Crystal	Space group	Theory	Result
C14 Laves phase Na2Ba	P63/mmc	PBEsol, Reuss's bound at 300 K	Reuss lower bound on the bulk modulus at T = 300 K from GGA-PBEsol 8.1 GPa
ThZrSn	I4/mmm	DFT-PBE	V/N 27.6 Å³/atom
LiCaCd	Cmcm	DFT-r2SCAN	solar absorption efficiency of a flat surface 23 %; Q_LSP (−ε′/ε″) at 633 nm 1.63; reflectance at 633 nm 77 %; luminous transmittance in daylight (10 nm film) 47 %; variation of reflectance R with polarisation at 633 nm 3 points; intermediate principal plasma energy normalized to the largest 0.85
PdPtHfS6	P3m1	optB86b-vdW	calculated min. direct gap 0.83 eV